Computed values

gas-phase ion-pair formation e⁻ + HfCp(NMe2) → Hf(NMe2)⁺ + Cp⁻ + e⁻ / CCSD(T)//ωB97X-D3(BJ) (remark: not checked against measurements; spin-contaminated) / thermochemical onset at 0 K: 8.29 eV
TiSi2 [Cmcm], dissolved Au, rich limits set by the pure elements or spontaneous vacancies, ignoring other compounds / optB86b-vdW on r²SCAN geometries (remark: the same calculation in r2SCAN missed its lab check) / equilibrium activation energy Q for diffusion via Si vacancies in the Ti-rich limit, measured from its lowest-energy site: 1.10 eV / equilibrium Ea for Si-vacancy-assisted diffusion from the ground-state site, Si-rich: 1.95 eV
hexagonal La2O3 [P-3m1], Hf on La's site next to interstitial H, charge 0, on the O site with 4 La at 2.37 to 2.45 Å / DFT-r2SCAN / La Bader charge (mean of 2 atoms, 3.4 Å from defect centre): 2.06 e / O Bader charge (mean of 2 atoms, 3.6 Å from defect centre): -1.42 e / La Bader charge (mean of 2 atoms, 4.3 Å from defect centre): 2.08 e / atoms-in-molecules (AIM) charge of one oxygen atom 4.3 Å from the defect's center: -1.42 e / La Bader charge (mean of 2 atoms, 4.4 Å from defect centre): 2.09 e
hydrogen-terminated germanium (110) with one Ge-H bond per top-layer atom, etch step (*Ge)(*GeH)2Ge(OH) + H2O(g) + NH3(g) → (*GeH)2Ge(OH)2 + *GeH + NH3(g) (H2O breaking the Ge-Ge back bond, with NH3 as the proton's relay), 1.36 nm² surface cell / r²SCAN+rVV10 (remark: the saddle covers only a later part of the step) / transition-state imaginary frequency ν‡ (lower limit): 836 cm-1
antiparallel bilayer of CdI2-type ZnCl2 midway between AbC AcB and AbC BaC stacking, stacking listed bottom to top, anions in uppercase / rev-vdW-DF2 (remark: not checked against measurements) / ΔE vs. AbC AcB stacking: 9.53 meV per unit cell / vertical distance between the nearest atomic planes of adjacent layers: 3.162 Å
reactant complex of the gas-phase ligand exchange PtH(CH3)(cod) + BH3 → PtH2(cod) + BH2CH3, singlet; cod: 1,5-cyclooctadiene / PBE0-D3(BJ)//ωB97X-D3(BJ) (remark: not checked against measurements) / enthalpy minus the summed enthalpies of the isolated reactants, all at 298 K: -129.2 kJ/mol
amorphous Ga2O3, Ga atom (bonded to 4 O; to 5 O without the defect; 2.76 Å from the defect) at interstitial H (charge +1; as a hydroxyl; nearest metals Ga at 2.5 Å, Ga at 2.5 Å, Ga at 2.6 Å, Ga at 2.8 Å and Ga at 2.8 Å) / DFT-r2SCAN (remark: not checked against measurements; a learned potential made the glass; without the cell's charged background, about 0.2 eV higher per unit of positive charge; with the core hole its sign may differ) / ΔEB(Ga 1s, initial state) with respect to the pristine-film Ga average: 0.34 eV / change in the atom's initial-state Ga 1s binding energy on introducing the defect: 0.18 eV
dehydrated a-SiO₂ surface carrying free OH groups (1.4 per nm²) alongside strained, exposed Si atoms, C atom (in C3H9Si; bonded to 3 H and Si; one of 3 alike) of the adsorbed product of the step O-H* + SiMe3(NMe2) → O-SiMe3* + HNMe2, adsorbed at an areal density of 0.69/nm² / PBEsol ΔSCF on r²SCAN+rVV10 geometries (remark: not checked against measurements; one small patch, and a learned potential made the glass; the surface is metastable, as it has a lower form; the product may have lower forms) / binding-energy offset of the C 1s XPS peak from that of C bonded to 3 H and one Si in gas-phase N-(trimethylsilyl)dimethylamine: -0.10 eV
gaseous Mg(SiH3)2, name: bis(silyl)magnesium / binary-encounter-Bethe (BEB) theory on G0W0 levels//ωB97X-D3(BJ) (remark: not checked against measurements) / electron-impact ionization rate constant (Maxwellian EEDF, Te = 2 eV): 7.8e-16 m³/s / electron-impact ionization rate constant (Maxwellian EEDF, Te = 3 eV): 5.3e-15 m³/s / electron-impact ionization rate constant (Maxwellian EEDF, Te = 5 eV): 2.9e-14 m³/s / electron-impact ionization rate constant (Maxwellian EEDF, Te = 10 eV): 1.3e-13 m³/s
diamond (C), substitutional iron atom, charge -1, spin 1/2, about C3v symmetry, nucleus: C with 4 C at 1.52 to 1.55 Å, 3.84 Å from the atom with the most spin, mean of 3 alike / PBEsol on HSE06 geometries / isotropic HFCC for ¹³C: 27.0 MHz / ¹³C anisotropic hyperfine parameter b (A∥ = a + 2b): 2.09 MHz / Voronoi spin population of the atom: 0.019 electrons
the reaction AlCl3* + CuI* → AlCl3I* + Cu* on Al/Cu-terminated θ-CuAl2(101) / harmonic transition-state theory on optB88-vdW//rev-vdW-DF2 (remark: the same calculation in rev-vdW-DF2 missed its lab check on barriers; only an estimate, as no saddle converged; further bonds break past the saddle) / log10 of the forward rate coefficient in s⁻¹ per surface site at 200 °C, for unit coverages of the reactants: 4.6 / log10 of the forward rate coefficient in s⁻¹ per surface site at 300 °C, for unit coverages of the reactants: 6.0 / log10 of the forward rate coefficient in s⁻¹ per surface site at 400 °C, for unit coverages of the reactants: 7.0 / log10(k_rev/s⁻¹) at 300 °C, per site at unit coverages: 11.1
a Ga vacancy near the interface of HfO2 on GaN(0001), 0.9 Å into the GaN from interface 1, the Ga face, (0001), of GaN against HfO2, at a site bonded to 3 N + 1 O / DFT-r2SCAN (remark: one site in one model; shallow levels aren't counted; the defect moves or rebonds away from this site; includes a wider rearrangement of the stack) / stable charge state q at EF = EV (GaN): 4 e / stable charge state for the Fermi level at the GaN conduction band minimum: -3 e
GaN, rhenium-on-gallium substitution, charge +2, spin 1, about C3v symmetry, nucleus: Re with 4 N at 1.91 to 1.94 Å, part of the defect and with the most spin / PBEsol on HSE06 geometries (remark: transition-metal guests' couplings missed their lab check; the orbital term is left out, and may be large) / anisotropic ¹⁸⁷Re hyperfine constant b (A∥ = a + 2b): 22.4 MHz
Co at the coincidence interface of Mo(110) with TiN(001), most stable interstitial site, one solute atom per 0.84 nm², matched at 12:10 surface cells, rotated by 26.2°, TiN strained by -1.9% and -4.1% / DFT-r2SCAN (remark: not checked against measurements; an idealized interface, with no sites tried inside the TiN) / energy of the segregated solute minus that of the solute on a substitutional site in bulk Mo: -1.24 eV
low-density a-InGaZnO₄ model with ρ = 4.75 g·cm⁻³, O atom (neighbours Ga at 1.99 Å (which has 5 O), Ga at 2.00 Å (5 O), In at 2.22 Å (5 O), In at 2.27 Å (6 O)), no defects, quench #5, broadening = 1 eV, energy calibrated to expt. ZnO peak / LAK with a full core hole on r²SCAN geometries (remark: not checked against measurements; a learned potential made the glass) / O K-edge XAS peak cross-section (1st of 3 peaks): 1.09 Mb / peak absorption cross section at the oxygen K edge (2nd peak out of 3): 0.75 Mb / absolute height of the 3rd of 3 oxygen K-edge absorption peaks: 0.89 Mb
the aqueous equilibrium [Cu(C5H7O2)(H2O)] + C5H7O2⁻ ⇌ [Cu(C5H7O2)2]⁻ + H2O, ligand, in any protonation state: acetylacetonate / PBE0-D3(BJ)/SMD//B3LYP-D4 with no outer waters (remark: the same calculation in ωB97M-V/SMD missed its lab check; the method's mean absolute error on like measurements is 10.0 log units) / decadic logarithm of the complexation constant at 25 °C: 6.0
amorphous In-Zn oxide (In:Zn = 5:1), In atom (neighbours O at 2.05, 2.07 and 2.18 Å; H at 1.86 and 1.88 Å; nearest metal In at 3.27 Å; 1.78 Å from the defect) at an O vacancy holding two H (charge 0; as two H on metals; the missing O was bonded to 3 In; nearest metals In at 1.8 Å, In at 2.2 Å, In at 2.3 Å, In at 3.1 Å and In at 3.3 Å) / HSE06 ΔSCF on r²SCAN geometries (remark: not checked against measurements; a learned potential made the glass; includes a lasting rearrangement of the glass) / In 3d chemical shift in binding energy, referenced to the average of all In sites in the defect-free film: -0.03 eV
α-quartz GeO2 [P3121], Si on Ge's site next to Y on Ge's site, charge 0, spin 1/2, about C1 symmetry, nucleus: Ge with 4 O at 1.70 to 1.77 Å, 4.04 Å from the atom with the most spin / DD-PBE0 on HSE06 geometries (remark: a lower, rearranged state exists; the isotropic part lacks core polarization) / ⁷³Ge isotropic HF parameter a: 0.79 MHz / ⁷³Ge axial hyperfine parameter b (defined by A∥ = a + 2b): -0.06 MHz
corundum (Al₂O₃), molybdenum-on-aluminum substitution, charge 0, spin 3/2, about C3 symmetry, nucleus: O with 3 Al at 1.82 to 1.97 Å and 1 Mo at 2.03 Å, 2.03 Å from the atom with the most spin, mean of 3 alike / r²SCAN on HSE06 geometries (remark: in a test radical the isotropic part was over 25% off the all-electron value) / ¹⁷O A_iso: -3.80 MHz / ¹⁷O dipolar hyperfine coupling T (A∥ = a_iso + 2T): 2.00 MHz
dissociation of adsorbed SiH₂I₂ into adsorbed SiH₂I and I on Co/Si-terminated CoSi(100) with 20.5 preadsorbed Co atoms per nm², surface cell area 1.17 nm² / r²SCAN+rVV10//rev-vdW-DF2 (remark: the same calculation in rev-vdW-DF2 missed its lab check on clean surfaces' barriers; the energy of spin polarization is rev-vdW-DF2's; the slab's lower magnetic state isn't used; further bonds break past the saddle) / apparent activation energy relative to the gas-phase reactant: -1.72 eV
the gas-phase dissociation ScCp2Br → ScCpBr + Cp / r²SCAN-D4//ωB97X-D3(BJ) (remark: not checked against measurements) / bond strength (BDE, 0 K): 4.09 eV
parallel PtS₂-on-HfS₂ heterobilayer sliding from the AbC AbC to the AbC BcA configuration, sites labeled bottom to top, uppercase for anions and lowercase for cations, strained to the same lattice parameter / rev-vdW-DF2 (remark: not checked against measurements; this method probably binds layers somewhat too strongly) / binding energy between the layers in AbC AbC stacking: 20.40 meV/Å² / energy barrier for sliding out of AbC AbC stacking: 35.07 meV per unit cell / ΔEb/A for sliding out of AbC AbC stacking: 3.160 meV/Å² / interlayer slip barrier from AbC BcA stacking: 5.91 meV per unit cell
amorphous indium zinc oxide with an atomic In:Zn ratio of 1:2, O atom (bonded to 2 In and 2 Zn; to 1 In and 3 Zn without the defect; 2.46 Å from the defect) at an O vacancy holding one H (charge +1; as H on metal; the missing O was bonded to 1 In and 3 Zn; nearest metals Zn at 1.9 Å, Zn at 1.9 Å, In at 2.4 Å, Zn at 2.8 Å and In at 3.0 Å) / LAK on r²SCAN geometries (remark: such values missed their lab check; a learned potential made the glass; includes a lasting rearrangement of the glass) / ¹⁷O quadrupole coupling C_Q (eQV_zz/h): -1.13 MHz
amorphous indium gallium oxide with an atomic In:Ga ratio of 1:5, O atom (bonded to 3 Ga; 3.15 Å from the defect) at interstitial H (charge -1; as a hydroxyl; nearest metals Ga at 2.3 Å, Ga at 2.8 Å, Ga at 2.8 Å, Ga at 2.8 Å and Ga at 3.2 Å) / DFT-r2SCAN (remark: not checked against measurements; a learned potential made the glass; the structure isn't a minimum in HSE06; metals trap two of the electrons, and in HSE06 such forms are almost never as stable as charge +1; without the cell's charged background, about 0.2 eV higher per unit of positive charge; with the core hole its sign may differ) / ΔEB(O 1s, initial state) with respect to the pristine-film O average: -0.31 eV / change in the atom's initial-state O 1s binding energy on introducing the defect: -0.18 eV